Calculated properties

Calculations on VPtGeSi (space group Pm) (biaxially strained by -1.5% in the (001) plane) with GGA-PBEsol yield a longest Pt–X distance (X = first-shell neighbor) of 3.212 angstrom and a strain perpendicular to the (001) plane of 1.514 %. Calculations on TiSnPb2O6 (space group P4/mmm) with GGA-PBEsol yield a ΔHf of -1.90 eV/atom. Calculations on NbMo2N3 (space group P63/mmc) with r²SCAN yield a mean density of states in a window of roughly ±0.4 eV centred on EF of 0.434 states/eV per atom and an energy relative to the ordered P-3m1 structure of 2.193 meV per atom. Calculations on AlGaSb2 (space group R3m) with GGA-PBE yield an electron effective mass of 0.04 m_0. With r2SCAN+D3(BJ), we obtain for SnCdSeTe (space group P-6m2) an a of 4.423 angstrom, a unit-cell edge length c of 17.07 angstrom, a mass per unit volume of 5.026 g/cc and an average nearest-neighbor distance of 2.768 angstrom. Calculations on TiHfC2 (space group R-3m) with SevenNet-0 (machine-learned potential) yield a volume of 11.4 Å³/atom. With HSE06@PBE, we obtain for GaIn3S4 (space group P3m1) (with the lattice vectors of In3GaSe4) a computed lowest direct band-gap energy E_dir of 1.008 eV. With HSE06@PBE, we obtain for Sn2PbSrO6 (space group P4/mmm) a computed bandgap of 3.24 eV.